First-principles data

compound  space group  case  functional  result
rhombohedral beta-CuCNS  -  substitutional Ge on the C site, 1 out of 13  DFT (r2SCAN)  cell parameter a 3.806 Å; cell parameter along the c axis 16.43 Å; average distance from the dopant site to its nearest neighbor 1.673 Å; volumetric strain based on volume per atom 1.252 %
BaSrCl4  R-3m  (11-20) surface, 10.0 Å film  PBEsol+D3(BJ)  valence band maximum below the vacuum level 6.24 eV
CuAg2PS4 (100)  #82  5.5 Å thick film  HSE03  electron affinity 3.37 eV
Cs3NaTe4  Immm  (010) surface, 6.5 Å film  hybrid DFT (HSE06)  theoretical band gap 1.83 eV